Relaxed structures from a DFT study of Au on Al's site in InAl3P4 (P-43m)

They can include metastable forms and reference structures, such as a clean host or a free molecule. Learned potentials proposed many of the starting structures, and made any amorphous part.

A periodic cell (Al17AuIn6P24, charge +3, net moment 1 μB), relaxed in DD-RSH-CAM:
48
Lattice="-5.5794 -5.5794 5.5794 -5.5794 5.5794 5.5794 -5.5794 0 -11.1589" pbc="T T T"
P -7.054 -1.444 -9.672
P -7.212 1.515 -7.062
P -9.73 -1.464 -6.999
P -9.771 4.176 -6.966
In -5.516 0.086 -5.659
Al -8.283 -2.724 -5.621
In -11.229 -5.492 -5.49
In -11.18 -0.067 -5.511
Al -8.463 2.856 -5.521
P -6.981 -1.4 -4.177
P -9.544 -4.055 -4.068
P -9.742 1.44 -4.109
Al -8.289 0.051 -2.865
Au -11.167 -2.804 -2.778
Al -2.792 -0.013 -2.784
Al -11.165 2.804 -2.782
P -6.968 -4.109 -1.468
P -9.54 -1.517 -1.517
P -4.109 -1.471 -1.461
P -12.589 1.442 -1.454
P -7.032 1.476 -1.459
P -9.692 4.131 -1.472
In -11.147 -0.067 -0.056
Al -8.275 -2.862 0.043
In -5.596 -0.03 -0.03
Al -8.366 2.794 -0.002
P -12.599 -1.461 1.439
P -9.678 1.412 1.417
P -9.689 -4.111 1.46
P -7.029 -1.449 1.469
P -4.198 1.472 1.486
P -7.051 4.111 1.477
Al -2.886 -0.033 2.744
Al -11.12 2.793 2.739
Al -11.149 -2.795 2.785
Al -5.599 -2.795 2.808
Al -8.373 -0.023 2.797
Al -13.859 -0.032 2.853
Al -5.635 2.793 2.856
P -7.06 -4.107 4.137
P -9.718 -1.451 4.121
P -7.07 1.409 4.182
Al -8.471 -2.856 5.551
In -11.148 -0.027 5.617
Al -8.38 2.79 5.602
P -7.209 -1.512 7.114
P -9.718 1.474 7.056
Al -8.46 0.048 8.459

A periodic cell (Al17AuIn6P24), relaxed in DD-RSH-CAM:
48
Lattice="-5.5794 -5.5794 5.5794 -5.5794 5.5794 5.5794 -5.5794 0 -11.1589" pbc="T T T"
P -7.029 -1.402 -9.677
P -9.65 -1.435 -7.048
P -7.148 1.579 -6.941
Al -8.254 -2.776 -5.671
In -11.156 -5.497 -5.551
In -11.176 -0.086 -5.557
In -5.584 0.081 -5.612
Al -8.484 2.808 -5.487
P -9.591 -4.002 -4.216
P -6.994 -1.447 -4.154
P -9.755 1.39 -4.071
Au -11.162 -2.798 -2.791
Al -8.374 -0.075 -2.784
Al -2.791 -0.024 -2.79
Al -11.16 2.802 -2.79
Al -5.63 2.783 -2.815
P -12.566 1.391 -1.511
P -7.075 1.441 -1.474
P -9.71 4.176 -1.483
P -7 -4.108 -1.434
P -9.597 -1.576 -1.366
P -4.117 -1.468 -1.442
In -11.142 -0.084 -0.026
In -5.603 -0.007 -0.011
Al -8.393 2.805 -0.027
Al -8.283 -2.822 0.098
P -9.706 1.438 1.426
P -4.162 1.471 1.436
P -7.043 4.112 1.442
P -9.698 -4.126 1.487
P -6.993 -1.452 1.516
P -12.667 -1.432 1.47
Al -5.534 -2.793 2.814
Al -8.371 0.011 2.791
Al -13.946 0.088 2.789
Al -2.792 0.088 2.79
Al -11.137 2.788 2.779
Al -5.606 2.786 2.802
P -7.045 -4.123 4.094
P -9.75 -1.456 4.064
P -7.037 1.437 4.157
P -4.169 4.13 4.154
Al -8.459 -2.822 5.484
In -11.136 -0.007 5.588
Al -8.349 2.805 5.608
P -7.147 -1.573 6.946
P -9.668 1.443 7.055
Al -8.37 -0.074 8.363

A periodic cell (Al17AuIn6P24, charge +2, net moment 2 μB), relaxed in DD-RSH-CAM:
48
Lattice="-5.5794 -5.5794 5.5794 -5.5794 5.5794 5.5794 -5.5794 0 -11.1589" pbc="T T T"
P -7.04 -1.436 -9.683
P -9.694 -1.444 -7.038
P -7.156 1.53 -6.994
Al -8.282 -2.736 -5.652
In -11.167 -0.052 -5.558
In -5.535 0.058 -5.621
Al -8.457 2.847 -5.506
P -9.595 -4.049 -4.164
P -6.998 -1.432 -4.16
P -9.74 1.421 -4.101
Au -11.162 -2.788 -2.785
Al -8.333 -0.004 -2.833
Al -2.789 -0.021 -2.79
Al -11.161 2.803 -2.789
Al -5.595 2.781 -2.798
Al -13.989 -0.007 -2.746
P -6.991 -4.109 -1.455
P -4.111 -1.471 -1.456
P -12.584 1.425 -1.479
P -7.05 1.452 -1.467
P -9.698 4.141 -1.476
P -9.586 -1.529 -1.426
In -11.152 -0.045 -0.021
In -5.59 -0.02 -0.025
Al -8.372 2.792 -0.015
Al -8.285 -2.852 0.072
P -9.685 1.432 1.428
P -9.697 -4.124 1.475
P -12.625 -1.441 1.463
P -7.012 -1.449 1.48
P -4.171 1.472 1.458
P -7.048 4.111 1.455
Al -2.825 0.023 2.747
Al -5.566 -2.797 2.795
Al -13.915 0.025 2.83
Al -8.37 -0.01 2.789
Al -11.128 2.788 2.763
Al -5.618 2.789 2.817
P -7.045 -4.119 4.106
P -9.727 -1.451 4.096
P -7.055 1.427 4.156
P -4.166 4.141 4.159
Al -8.457 -2.852 5.507
In -5.624 -5.524 5.611
In -11.147 -0.019 5.6
Al -8.367 2.791 5.596
P -7.16 -1.532 7.012
P -9.69 1.452 7.046

A periodic cell (Al17AuIn6P24, charge +2), relaxed in DD-RSH-CAM:
48
Lattice="-5.5794 -5.5794 5.5794 -5.5794 5.5794 5.5794 -5.5794 0 -11.1589" pbc="T T T"
P -7.06 -1.438 -9.669
P -7.215 1.514 -7.055
P -9.719 -1.475 -7.008
In -5.518 0.092 -5.682
Al -8.267 -2.733 -5.62
In -11.221 -5.487 -5.483
In -11.169 -0.08 -5.512
Al -8.474 2.848 -5.534
P -6.963 -1.392 -4.185
P -9.533 -4.063 -4.095
P -9.741 1.436 -4.112
Al -8.293 0.045 -2.867
Au -11.164 -2.826 -2.788
Al -2.789 -0.009 -2.788
Al -11.161 2.808 -2.789
P -6.953 -4.135 -1.466
P -9.547 -1.504 -1.522
P -4.109 -1.474 -1.47
P -12.583 1.44 -1.465
P -7.04 1.471 -1.475
P -9.678 4.139 -1.491
In -11.151 -0.079 -0.073
Al -8.274 -2.859 0.009
In -5.598 -0.019 -0.037
Al -8.373 2.79 -0.012
P -9.682 -4.11 1.438
P -12.599 -1.472 1.432
P -7.029 -1.455 1.449
P -9.687 1.401 1.412
P -4.207 1.446 1.469
P -7.05 4.109 1.467
Al -11.121 2.788 2.743
Al -11.143 -2.802 2.782
Al -5.6 -2.799 2.795
Al -13.851 -0.014 2.826
Al -8.37 -0.031 2.789
Al -2.887 -0.015 2.753
Al -5.627 2.789 2.836
P -7.059 -4.103 4.144
P -9.711 -1.46 4.125
P -7.056 1.399 4.17
P -4.199 4.183 4.183
Al -8.467 -2.853 5.574
In -11.136 -0.02 5.613
Al -8.366 2.792 5.591
P -7.196 -1.498 7.104
P -9.702 1.476 7.054
Al -8.45 0.046 8.444

A periodic cell (Al17AuIn6P24, charge +1, net moment 3 μB), relaxed in DD-RSH-CAM:
48
Lattice="-5.5794 -5.5794 5.5794 -5.5794 5.5794 5.5794 -5.5794 0 -11.1589" pbc="T T T"
P -7.11 1.416 -6.993
Al -8.346 -2.759 -5.6
In -5.545 -0.003 -5.582
Al -8.395 2.818 -5.557
P -9.638 -4.157 -4.158
P -7.029 -1.453 -4.127
P -9.715 1.455 -4.122
Au -11.161 -2.795 -2.784
Al -8.338 0.031 -2.824
Al -2.791 -0.01 -2.791
Al -11.162 2.793 -2.79
P -7.019 -4.122 -1.458
P -4.118 -1.462 -1.457
P -12.61 1.458 -1.455
P -7.029 1.464 -1.457
P -9.696 4.115 -1.462
P -9.628 -1.425 -1.432
Al -8.338 -2.82 0.02
In -11.163 0.004 0
In -5.584 -0.011 -0.009
In -0.035 -0.002 -0.001
Al -8.365 2.787 -0.002
P -9.695 -4.124 1.46
P -12.605 -1.456 1.453
P -7.036 -1.454 1.463
P -1.465 -1.462 1.462
P -9.693 1.454 1.454
P -4.143 1.459 1.459
P -7.04 4.12 1.455
Al -11.152 -2.794 2.785
Al -5.59 -2.795 2.793
Al -13.922 -0.015 2.82
Al -8.37 -0.003 2.79
Al -2.821 -0.015 2.76
Al -11.148 2.789 2.786
Al -5.595 2.79 2.794
P -7.048 -4.123 4.12
P -9.704 -1.456 4.113
P -4.138 -1.46 4.127
P -7.049 1.455 4.126
P -4.132 4.125 4.128
Al -8.402 -2.818 5.561
In -11.154 -0.011 5.583
In -5.577 0.005 5.574
Al -8.376 2.786 5.583
P -7.109 -1.423 7.011
P -9.713 1.463 7.037
Al -8.402 0.029 8.402

A periodic cell (Al17AuIn6P24, charge +1, net moment 1 μB), relaxed in DD-RSH-CAM:
48
Lattice="-5.5794 -5.5794 5.5794 -5.5794 5.5794 5.5794 -5.5794 0 -11.1589" pbc="T T T"
P -7.051 -1.424 -9.675
P -9.696 -1.466 -7.013
P -7.208 1.536 -7.031
In -5.538 0.095 -5.668
Al -8.266 -2.767 -5.633
In -11.193 -5.502 -5.518
In -11.168 -0.092 -5.513
Al -8.475 2.839 -5.52
P -9.571 -4.065 -4.168
P -6.975 -1.408 -4.18
P -9.742 1.421 -4.097
Au -11.18 -2.831 -2.777
Al -8.318 0.006 -2.824
Al -2.79 -0.01 -2.792
Al -11.16 2.809 -2.791
Al -14.002 -0.002 -2.724
P -6.979 -4.115 -1.465
P -9.571 -1.492 -1.452
P -4.109 -1.468 -1.458
P -12.566 1.423 -1.48
P -7.035 1.465 -1.478
P -9.685 4.158 -1.492
Al -8.286 -2.82 0.026
In -11.124 -0.058 -0.041
In -5.606 -0.023 -0.029
Al -8.368 2.801 -0.02
P -9.684 -4.113 1.444
P -12.609 -1.458 1.436
P -9.679 1.435 1.425
P -7.014 -1.458 1.478
P -4.199 1.448 1.454
P -7.044 4.115 1.461
Al -11.158 -2.796 2.768
Al -5.581 -2.796 2.806
Al -13.889 0.027 2.784
Al -8.367 -0.012 2.792
Al -2.865 0.011 2.762
Al -11.12 2.797 2.754
Al -5.624 2.777 2.826
P -7.055 -4.114 4.127
P -9.716 -1.458 4.109
P -7.052 1.407 4.184
P -4.2 4.15 4.17
Al -8.462 -2.852 5.548
In -11.145 -0.011 5.593
Al -8.368 2.793 5.607
P -7.182 -1.54 7.067
P -9.695 1.45 7.061

A periodic cell (Al17AuIn6P24, charge -1, net moment 1 μB), relaxed in HSE06:
48
Lattice="-5.5794 -5.5794 5.5794 -5.5794 5.5794 5.5794 -5.5794 0 -11.1589" pbc="T T T"
P -7.113 1.384 -7.079
P -9.747 -1.505 -6.988
In -5.593 0.009 -5.639
Al -8.367 2.761 -5.634
In -11.134 -5.568 -5.534
Al -8.364 -2.824 -5.535
In -11.182 -0.027 -5.53
P -9.622 -4.197 -4.093
P -7.019 -1.437 -4.129
P -9.704 1.468 -4.141
Au -11.159 -2.798 -2.795
Al -2.79 0.015 -2.802
Al -8.326 0.054 -2.798
Al -11.154 2.78 -2.793
P -7.018 -4.143 -1.481
P -9.615 -1.394 -1.505
P -4.124 -1.447 -1.472
P -12.608 1.471 -1.455
P -6.985 1.493 -1.461
P -9.684 4.115 -1.469
Al -8.36 -2.771 -0.055
In -11.123 -0.015 -0.066
In -5.582 -0.005 -0.004
Al -8.363 2.792 -0.004
P -9.684 -4.131 1.406
P -12.556 -1.498 1.391
P -9.703 1.456 1.445
P -7.047 -1.452 1.454
P -4.136 1.433 1.465
P -7.031 4.129 1.456
Al -13.886 -0.064 2.746
Al -11.109 -2.787 2.756
Al -5.626 -2.789 2.816
Al -2.844 -0.065 2.814
Al -8.364 0.017 2.788
Al -11.157 2.794 2.771
Al -5.581 2.783 2.792
P -9.682 -1.451 4.12
P -7.031 1.458 4.14
P -4.148 4.129 4.12
P -7.053 -4.134 4.159
Al -8.37 -2.772 5.626
In -11.152 -0.002 5.57
Al -8.378 2.799 5.579
P -9.751 1.495 7.033
P -7.04 4.113 7.036
P -7.121 -1.39 7.083
Al -8.418 0.054 8.38

A periodic cell (Al17AuIn6P24, charge -1, net moment 1 μB), relaxed in DD-RSH-CAM:
48
Lattice="-5.5794 -5.5794 5.5794 -5.5794 5.5794 5.5794 -5.5794 0 -11.1589" pbc="T T T"
P -7.124 1.382 -7.077
P -9.746 -1.511 -6.99
In -5.591 0.01 -5.64
Al -8.371 2.76 -5.632
In -11.135 -5.568 -5.534
Al -8.361 -2.826 -5.538
In -11.181 -0.028 -5.529
P -9.613 -4.2 -4.095
P -7.022 -1.439 -4.128
P -9.701 1.468 -4.136
Au -11.16 -2.799 -2.795
Al -2.789 0.015 -2.803
Al -8.322 0.056 -2.796
Al -11.154 2.779 -2.793
P -7.019 -4.14 -1.485
P -9.604 -1.392 -1.502
P -4.119 -1.45 -1.476
P -12.609 1.472 -1.459
P -6.984 1.499 -1.463
P -9.681 4.114 -1.474
Al -8.355 -2.77 -0.053
In -11.122 -0.015 -0.065
In -5.583 -0.007 -0.006
Al -8.364 2.793 -0.005
P -9.681 -4.128 1.407
P -12.557 -1.503 1.391
P -9.701 1.46 1.447
P -7.047 -1.453 1.459
P -4.137 1.434 1.467
P -7.034 4.125 1.459
Al -13.882 -0.066 2.744
Al -11.107 -2.786 2.755
Al -5.627 -2.791 2.816
Al -2.848 -0.067 2.814
Al -8.365 0.018 2.788
Al -11.157 2.795 2.771
Al -5.582 2.783 2.793
P -9.682 -1.451 4.118
P -7.034 1.46 4.139
P -4.146 4.127 4.117
P -7.056 -4.133 4.158
Al -8.375 -2.774 5.624
In -11.154 -0.002 5.571
Al -8.377 2.8 5.579
P -9.75 1.498 7.034
P -7.043 4.112 7.04
P -7.133 -1.389 7.08
Al -8.421 0.056 8.38
